Simulation summary

Formula	Space group	Method	Formation enthalpy [eV atom⁻¹]	lab value
Sb$_3$AsO$_6$	P$\bar{1}$	DFT-r2SCAN	-1.36	-
rocksalt hafnium carbide	-	DFT-PBE	-0.92	formation enthalpy = -52.3 kcal/mol (298 K)